With r²SCAN+rVV10, we obtain for the 119Sn Mössbauer spectrum of SnS [Amm2] an average Mössbauer isomer shift (IS) referenced to CaSnO3 or SnO2 of 3.14 mm/s. Calculations on Ba4AgAu3 [Pm] with DFT (r2SCAN) yield an elastic constant C44 of 16.1 GPa, an elastic constant C55 of 13.7 GPa, an elastic constant C66 of 15.9 GPa, an elastic constant C15 of -0.7 GPa, an elastic constant C25 of 0.5 GPa and an elastic constant C35 of 0.9 GPa. With DFT (r2SCAN), we obtain for La3Ag7Si4 [C2/m] a Si 3p orbital occupancy per atom of 3.2 and a centre of gravity of the occupied Si 3p states with respect to the Fermi energy of -2.44 eV. Calculations on LaBi3S6 [P21/m] with r²SCAN+rVV10 shifted to the HSE06 gap yield a calculated E_onset − Eg of 0.19 eV, an absorption threshold for vertical transitions at α = 10 μm⁻¹ of 2.76 eV, an α_direct at λ = 589 nm of 0.22 per μm and an ideal solar cell efficiency for a 0.5 μm thick absorber with direct absorption only of 16.3 %. Calculations on BaCaPtSi3 [Fmmm] with DFT (r2SCAN) yield a mean atoms-in-molecules (AIM) basin volume for Ba of 25.4 Å3, a mean atoms-in-molecules (AIM) basin volume for Ca of 15.1 Å3, a mean atoms-in-molecules (AIM) basin volume for Pt of 32.1 Å3 and a mean atoms-in-molecules (AIM) basin volume for Si of 22.8 Å3. With hybrid DFT (HSE06), we obtain for Li2(NH3BH3)(BH4)2 [Pnma] a calculated minimum direct band gap of 7.83 eV and a calculated electronic band gap Eg with SOC included of 7.83 eV. Calculations on TiS3 [Cmcm] with r²SCAN+rVV10 yield a formation enthalpy of -1.16 eV per atom. Calculations on Ti2TaRh [P4/mmm] with DFT (r2SCAN) yield an atomic volume of 16.0 Å^3/atom.